K3Ir2O6 (space group R-3) by HSE06 hybrid DFT -> theoretical widest gap in the density of states around E_F 0.692 eV, theoretical highest occupied to lowest unoccupied eigenvalue gap 0.237 eV
Sn₂SiN₄ (space group No. 74) by GGA-PBEsol -> enthalpy of formation -0.21 eV/atom
Pd3AuSn2Sb6 (space group R-3), neutral Sb-on-Sn antisite, 24-atom cell, from the pure elements by vdW-DF-cx (remark: doubtful: it includes the strain energy of another functional's geometry) -> formation energy E_f -0.07 eV
YbCeSe₃ (space group No. 63), (100) facet, 8.0 Å thick film by GGA-PBEsol -> electron affinity (EA) 4.68 eV